First-principles data

We ran RPBE//r2SCAN+rVV10 on the etch step (*Si)2(*SiCl)SiCl + HF(g) → (*Si)2SiClF + *SiHCl (HF breaking the Si-Si dimer bond) on Cl-terminated Si(100)-(2×1) (one Cl per dimer atom) (1.18 nm² supercell) (remark: r2SCAN+rVV10 missed its lab check on barriers) and found that its activation barrier (from the adsorbed state) is 2.05 eV, its transition-state energy (relative to the separated reactants) is 2.07 eV and its reverse barrier is 1.85 eV.